DD-RSH-CAM run on wurtzite AlN (P6₃mc), Ag interstitial (remark: a lower state may be missing; a charge may not be stable; this method missed its lab check) finished: max. stable charge state q = 3 e
DD-RSH-CAM run on β-SiC, Ca substitutional on Si (remark: a charge may not be stable) finished: max. stable charge state q = 2 e, lowest stable defect charge state = -2 e
r2SCAN with HSE06 band edges run on low quartz (SiO₂), Cr interstitial (remark: a lower state may be missing; the carriers may be the host's own; a charge may not be stable; a further charge may be stable) finished: max. stable charge state q = 3 e
DD-RSH-CAM run on ZrO2 (Pca21), interstitial C (remark: a lower state may be missing; a further charge may be stable; this method missed its lab check) finished: max. stable charge state q = 4 e, lowest stable defect charge state = -2 e